{"formula": "Sr3Nb4O12", "sg": "Im-3, no. 204", "case": "Nb-site W, 1 in 8", "xc": "r2SCAN meta-GGA", "remark": "doubtful", "substitution energy [eV]": 2.4}
{"formula": "W2RuNi", "sg": "P4/mmm", "case": "Cu substituting for Ni, 1 in 8", "xc": "r2SCAN meta-GGA", "substitution energy [eV]": 0.6}
{"formula": "Ca2Ni3As4", "sg": "P4mm", "case": "P substituting for As (5-fold site), 1 in 16", "xc": "MACE-MPA-0 (machine-learned potential)", "substitution energy [eV]": -0.5}
{"formula": "pyrite-type PdSe2", "case": "Pd-site Re, 1 in 8", "xc": "DFT (PBEsol)", "substitution energy [eV]": 0.2}
{"formula": "CaNi5Al7", "sg": "C2", "case": "Si substituting for Al (next to 6 Al and 4 Ni), 1 in 14", "xc": "optPBE-vdW", "remark": "doubtful: it includes the strain energy of another functional's geometry", "substitution energy [eV]": 0.1}
{"formula": "HgZn2Se3", "sg": "Cc, no. 9", "case": "Se-site As (site 2 of 3), 1 in 18", "xc": "HSE06 hybrid DFT", "remark": "doubtful: it includes the strain energy of another functional's geometry", "substitution energy [eV]": 2.3}
{"formula": "Rb2BaO2", "sg": "C2/m, no. 12", "case": "O-site N, 1 in 14", "xc": "SevenNet-l3i5 (machine-learned potential)", "substitution energy [eV]": 5.0}
{"formula": "W2As3", "sg": "C2/m, no. 12", "case": "W-site Ir (8-fold site), 1 in 12", "xc": "BLYP", "remark": "doubtful: it includes the strain energy of another functional's geometry", "substitution energy [eV]": 0.0}
{"formula": "YNi2Al3", "sg": "P6/mmm", "case": "Si substituting for Al (site 1 of 2), 1 in 18", "xc": "MACE-MPA-0 (machine-learned potential)", "substitution energy [eV]": 0.0}
{"formula": "MgGaAlO4", "sg": "Cm, no. 8", "case": "Al-site Pb (6-fold site), 1 in 8", "xc": "DFT (PBEsol)", "substitution energy [eV]": 7.1}
{"formula": "MgHgO2", "sg": "R-3m", "case": "Ca substituting for Mg, 1 in 13", "xc": "HSE06 hybrid DFT", "substitution energy [eV]": -0.6}
{"formula": "Zr2AgS4", "sg": "Fd-3m", "case": "Cl substituting for S, 1 in 32", "xc": "PET-OMAD-S (machine-learned potential)", "substitution energy [eV]": 0.2}
{"formula": "TaW3N4", "sg": "Pmm2, no. 25", "case": "W-site Mo (site 2 of 3), 1 in 12", "xc": "DFT (PBEsol)", "substitution energy [eV]": -0.5}
{"formula": "ordered Ba0.25Ca0.75Pd2", "sg": "P3m1, no. 156", "case": "Ca-site La (next to 4 Ca and 12 Pd), 1 in 9", "xc": "OFR2", "remark": "doubtful: it includes the strain energy of another functional's geometry", "substitution energy [eV]": -0.5}
{"formula": "In6GaN7", "sg": "R-3, no. 148", "case": "In-site Ti, 1 in 12", "xc": "optB88-vdW", "remark": "doubtful: it includes the strain energy of another functional's geometry", "substitution energy [eV]": -3.1}
{"formula": "Zr8C3N4O", "sg": "R-3m, no. 166", "case": "C-site Ge, 1 in 6", "xc": "PET-OMat-S (machine-learned potential)", "substitution energy [eV]": 3.6}